{"compound": "H-covered Ge(111)", "system": "reaction Ga(CH3)3(g) + H* → Ga(CH3)2* + CH4(g) (exchange with a surface group; the two bonds swap partners) at a surface Ge atom, 1.25 nm² cell", "method": "transition-state theory on RPBE//r2SCAN+rVV10", "remark": "not checked against measurements", "log10 of the reaction rate per free site in s⁻¹ from the gas at 1 Torr and 300 °C": -12.1, "log10 of the reaction rate per free site in s⁻¹ from the gas at 1 Torr and 400 °C": -10.2, "log10 of the reaction rate per free site in s⁻¹ from the gas at 1 Torr and 500 °C": -8.9}
{"compound": "α-quartz SiO2(0001) with a geminal silanol density of 9.7 nm⁻²", "system": "etch step (*O)SiCl3 + HCl(g) → *OH + SiCl4(g) (HCl breaking the last Si-O back bond; once the site has reacted with 1 HCl), in-plane cell area of 1.44 nm²", "method": "transition-state theory on HSE06-D3(BJ)//r2SCAN+rVV10 with a ωB97M-V cluster correction", "remark": "r2SCAN+rVV10 missed its lab check on barriers; a higher saddle may lie on the way", "log10 of the reaction rate per free site in s⁻¹ from the gas phase at 1 Torr and 25 °C": -32.4, "log10 of the reaction rate per free site in s⁻¹ from the gas phase at 1 Torr and 250 °C": -17.7, "log10 of the reaction rate per free site in s⁻¹ from the gas phase at 1 Torr and 600 °C": -9.7, "log10 of the rate constant in s⁻¹ for reaction from the adsorbed state at 25 °C": -27.9, "log10 of the rate constant in s⁻¹ for reaction from the adsorbed state at 250 °C": -11.0, "log10 of the rate constant in s⁻¹ for reaction from the adsorbed state at 600 °C": -2.0}